Simulation summary

tetragonal C4HgMnN4S4 (I-4), point defect As(S), substitution level 1/8 by r2SCANh -> calculated electronic gap between occupied and empty levels 1.800 eV, net spin magnetic moment per cell 11 μB, max. atomic spin moment m_s 4.448 μB
InGa3PAs3 (Amm2), Si substituting for Ga (next to 2 As and 2 P), 1 in 12 by LDA -> calculated electronic gap between occupied and empty levels 0.000 eV